In-Ga-Zn oxide (amorphous, 1:2:1 metal atomic ratio), 36 Ga atoms, defect-free, melt-quenched sample 8 | r²SCAN with semicore states (remark: such values missed their lab check; a learned potential made the glass) | mean size of the quadrupole coupling C_Q of ⁷¹Ga (over all): 15.6 MHz | mean size of the quadrupole coupling C_Q of ⁷¹Ga (over the 18 bonded to 4 O): 15.9 MHz | mean size of the quadrupole coupling C_Q of ⁷¹Ga (over the 16 bonded to 5 O): 15.1 MHz
amorphous In-Ga-Zn oxide (In:Ga:Zn = 1:4:1), 48 Ga atoms, defect-free, quenched sample 3 | r²SCAN with semicore states (remark: such values missed their lab check; a learned potential made the glass) | mean size of the quadrupole coupling C_Q of ⁷¹Ga (over all): 17.3 MHz | mean size of the quadrupole coupling C_Q of ⁷¹Ga (over the 31 bonded to 4 O): 18.3 MHz | mean size of the quadrupole coupling C_Q of ⁷¹Ga (over the 16 bonded to 5 O): 15.8 MHz